When a surface Co atom (bonded to 9 Co, and to O of the adsorbate; level with the adsorbate-free surface's top heavy atom; one of 3 alike) beside reacted SOCl2 (split into S (on Co), O (on Co) and 2 × Cl (on Co)) on bare Co(0001) (coverage 1.19 per nm²) is calculated with r²SCAN ΔSCF on r²SCAN+rVV10 geometries (remark: its calibration, in a metal, may not carry over; other products may be lower; about the mean of a spin-split line), the Co 2p3/2 BE (vs. E_F, one-point calibration to experiment) is 778.50 eV.